PBEsol on HSE06 geometries predicts that silver on a lattice site in diamond cubic Si (charge -1, spin 1, about C3v symmetry, nucleus: Si with 4 Si at 2.35 to 2.36 Å, 3.85 Å from the atom with the most spin, mean of 6 alike) (remark: the ground state is unsure) has a net spin on the atom (in its Voronoi cell) of 0.039 electrons.